Simulation summary

When Al_As in CeNiAs in P-6m2, #187 (1 in every 8 substituted) is calculated with DFT (LDA) (remark: doubtful), the substitution energy is 2.20 eV.